Calculated properties

Task: estimate the r2SCAN result for BaAl2S4 (I422, No. 97).
Answer: formation energy -1.73 eV/atom

Q: What does r2SCAN give for Ti2Cr2AlC3 (P63/mmc)?
A: The shear modulus is 142 GPa and the Young's modulus is 339 GPa.